DFT results

Within GGA-PBEsol, Ta₄AlSiC₂ (Pm) (at p = 20 GPa) is found to have a theoretical band gap of 0.0 eV.
Within HSE06@PBE, α-LiAlO₂ (at p = 12 GPa) is found to have a theoretical band gap of 8.8 eV.
NaAlSSe (R3m) (constrained to the AgAlSSe lattice) was studied in HSE, where its theoretical band gap equals 2.2 eV.
MgIn₂GeO₆ (P-6m2) (at p = 2 GPa) was studied in GGA-PBEsol, where its theoretical band gap equals 0.2 eV.
anatase-type SnO₂ (I4₁/amd) was studied in GW (G₀W₀@PBE), where its theoretical band gap equals 3.1 eV. In experiments on SnO2 (P42/mnm), the band gap is 3.62 eV (300 K).
Zn2SiGeN4 (Pc) (+1% biaxial strain in the (001) plane) was studied in GGA-PBEsol, where its theoretical band gap equals 2.5 eV.
A nanosheet of TiS₂ (constrained to the VS₂ lattice) was studied in HSE, where its theoretical band gap equals 0.0 eV.
Within r2SCAN+D4, InB₃Sb₄ (P-43m) is found to have a theoretical band gap of 0.0 eV.